monoclinic InSnSiSb (space group Pc) was studied in r2SCAN+rVV10, where its formation energy from the elements equals -0.05 eV per atom.
tetragonal CsTlO2 (space group I-42d) was studied in r2SCAN, where its total magnetic moment per atom equals 0.00 μ_B/atom.